Calculations on an I atom (bonded to In of the surface) of reacted SiH2I2 (split into H2ISi (on As) and I (on In)) on In₀.₅Ga₀.₅As(110) (clean surface) (adsorbed at a surface density of 0.69 × 10¹⁴ per cm²) with HSE06 ΔSCF on r2SCAN+rVV10 geometries (remark: not checked against measurements; the alloy is an ordered stand-in; other products may be lower) yield a chemical shift ΔEb of the iodine 3d5/2 binding energy relative to iodine bonded to silicon in SiH₂I₂ vapour of -2.92 eV.